crystal; symmetry; theory; c-axis thermal expansion coefficient at 300 K (r2SCAN+U) [×10⁻⁶ K⁻¹]
F4 Mg1 Mn1; Cmmm; r2SCAN+U, quasi-harmonic to first order; 14.2